HSE run on Zn on Al's site near the interface of amorphous Al2O3 on amorphous In3GaZn2O8, 0.7 Å into the amorphous Al2O3 from interface 2, at a site bonded to 5 O (remark: one site in one model; the glass itself may hold the carrier; this method missed its lab check) finished: thermodynamic charge-state transition energy (0/-1) measured from the valence band top of amorphous In3GaZn2O8 = 0.18 eV, separation between the amorphous In3GaZn2O8 conduction-band edge and the 0/-1 trap level, EC − Et = 2.08 eV, thermodynamic charge-state transition energy (0/-1) measured from the valence band top of amorphous Al2O3 = 0.66 eV, separation between the amorphous Al2O3 conduction-band edge and the 0/-1 trap level, EC − Et = 4.78 eV
r2SCAN+rVV10//rev-vdW-DF2 run on SiH3SiHSiH3 on Si-terminated Mo3Si(110) with 7.4 Br atoms per nm² preadsorbed, surface cell area 1.35 nm² (remark: the same calculation in rev-vdW-DF2 missed its lab check on clean surfaces; the layer rearranges into a higher form than its reference, and a lower one may exist; an adsorbate has partly split) finished: adsorption energy difference from the bare surface (positive if weaker) = 2.81 eV
HSE run on monoclinic ZrO2 [P21/c], Tc on Zr's site, charge -3, spin 1, about C1 symmetry, nucleus: O with 2 Zr at 2.02 to 2.04 Å and 1 Tc at 2.03 Å, 2.03 Å from the atom with the most spin (remark: this charge is never the stable one; the ground state is unsure) finished: ¹⁷O isotropic hyperfine coupling constant = -0.67 MHz, anisotropic ¹⁷O hyperfine coupling constant b (A∥ = a + 2b) = -3.79 MHz, electric quadrupole interaction constant eQV_zz/h of O-17 = -1.66 MHz, η_EFG = 0.67, Voronoi spin population of the atom = 0.048 electrons, site-projected net spin of p character (PAW sphere) = 0.023 electrons
r2SCAN+rVV10 run on P substituting for Ni at the coincidence interface of Pnma NiSi(010) with two sheets of graphene, most stable site, one solute atom per 1.13 nm², matched at 4:21 surface cells, rotated by 12.6°, graphene strained by 2.4% and 1% (remark: an idealized interface, with no sites tried inside the graphene) finished: smallest P-Ni spacing around the P solute = 2.28 Å, smallest P-Si spacing around the P solute = 2.28 Å, Bader charge of the P solute = -0.96 e, V_Vor(P solute) = 18.3 Å3
optB88-vdW//rev-vdW-DF2 run on Pt(CH2CHCH2)2 on PtSi(011) (axes b < a < c), Si termination, precovered with 5.7 I per nm², surface cell area 1.58 nm² (remark: the same calculation in rev-vdW-DF2 missed its lab check on clean surfaces; the surface itself rearranges; the layer rearranges into a higher form than its reference, and a lower one may exist; an adsorbed state may be short-lived) finished: binding energy to the surface (negative if bound) = -0.72 eV, adsorption energy difference from the bare surface (positive if weaker) = 3.22 eV
HSE06 on r2SCAN geometries run on amorphous In-Ga-Zn-O (In:Ga:Zn = 1:4:1), O atom (bonded to 1 In, 1 Ga and 1 Zn; 3.46 Å from the defect) at an O vacancy (charge 0; the missing O was bonded to 2 Ga; nearest metals Ga at 1.7 Å, Ga at 1.7 Å, Zn at 2.7 Å, Ga at 2.9 Å and Zn at 3.1 Å) (remark: such values missed their lab check; a learned potential made the glass) finished: oxygen-17 quadrupolar coupling C_Q = 6.06 MHz
G0W0@ωB97X-D3(BJ)//ωB97X-D3(BJ) run on gaseous AlH(SMe), name: hydrido(methanethiolato)aluminium (remark: not checked against measurements) finished: IE of occupied level 7, numbered from the top with degenerate levels merged = 13.6 eV, IE of occupied level 8, numbered from the top with degenerate levels merged = 14.0 eV, IE of occupied level 9, numbered from the top with degenerate levels merged = 15.2 eV, IE of occupied level 10, numbered from the top with degenerate levels merged = 15.3 eV, IE of occupied level 11, numbered from the top with degenerate levels merged = 20.3 eV, IE of occupied level 12, numbered from the top with degenerate levels merged = 24.2 eV
r2SCAN+rVV10 run on Si(OEt)4 adsorbed on bare Cu2O(111), coverage 0.81 per nm², intact finished: slab deformation energy = 1.21 eV, energy cost of distorting the adsorbate from its free geometry to its adsorbed geometry = 3.85 eV, interaction energy between the distorted adsorbate and distorted surface = -7.30 eV, nonlocal dispersion contribution to the adsorption energy = -1.01 eV
HSE run on 4H-silicon carbide, Sc_Si defect, 4H polytype, charge 0, spin 1/2, on the quasi-cubic site of Si, about Cs symmetry, nucleus: Si with 4 C at 1.87 to 1.88 Å, 1.87 Å from the atom with the most spin, mean of 3 alike (remark: the isotropic part lacks core polarization) finished: weakest principal silicon-29 hyperfine coupling = 25.7 MHz, ²⁹Si A-tensor principal component of second-largest magnitude = 27.1 MHz, ²⁹Si HF tensor principal value Aii (largest in magnitude) = 28.4 MHz
r²SCAN run on Cl diffusion along the coincidence interface of Cu(001) with TiN(001), 13:9 coincidence cell, rotation angle 33.7°, TiN strained by 1.5% and 1.5% (remark: this method missed its lab check; an idealized interface) finished: Em of the substitutional Cl–Cu vacancy pair along [110] = 0.82 eV, Em of the substitutional Cl–Cu vacancy pair along [-110] = 0.82 eV
RPBE on r2SCAN geometries run on cobalt disilicide [Fm-3m, cubic], Cd_Co defect, Δμi ≤ 0 and vacancy E_f ≥ 0 as the only bounds on the rich limits, no limits from other compounds (remark: not checked against measurements) finished: solution energy of Cd under Co-rich conditions, relative to bulk Cd = 3.85 eV, solution energy of Cd under Si-rich conditions, relative to bulk Cd = 2.62 eV
r²SCAN run on Si at the Σ5 (001) twist grain boundary in fcc Cu, substituting for Cu, 3.13 solute atoms per nm² (remark: the solute changed the boundary's structure) finished: minimum Si-Cu distance = 2.31 Å, Bader charge of the Si solute = 0.20 e, GB expansion along the plane normal, referenced to the clean GB = 0.01 Å
ωB97X-D3(BJ) run on the transition state of the gas-phase protolysis Si(CH3)2(N(CH3)2)(NH2) + NH3 → Si(CH3)(N(CH3)2)(NH2)2 + CH4, singlet path finished: incipient H–C bond distance = 1.61 Å, MBO of the forming H–C bond = 0.35
rev-vdW-DF2//r2SCAN+rVV10 run on (001) CuCl2, reaction Cu* + 2 Cl* + CF3COOH(g) → Cu vacancy + CuCl(CF3COO)(g) + HCl(g) at a top Cu atom (originally bonded to 4 Cl), 1.67 nm² surface cell (remark: r2SCAN+rVV10 missed its lab check on which materials etch; a lower magnetic state may exist; its electronic state is in doubt) finished: overall ΔE per removed atom = 3.03 eV
binary-encounter-Bethe (BEB) theory on Hartree-Fock orbitals with an ωB97M-V threshold run on gaseous Cu(NH2)(acac), name: (acetylacetonato)(amido)copper (remark: not checked against measurements; its ionization threshold is unsure) finished: electron-impact TICS at 10 eV = 0.262 Å², electron-impact TICS at 12 eV = 0.929 Å², electron-impact TICS at 15 eV = 2.17 Å²
r2SCAN+rVV10 run on AlEt3 adsorbed on θ-TaN(0001), with a full layer of NH in the places of the next N, coverage 1.12 per nm², intact (remark: an idealized termination) finished: Bader charge on the adsorbate (net, positive for electron loss) = 0.03 e, change in surface work function due to the adsorbate = 1.50 eV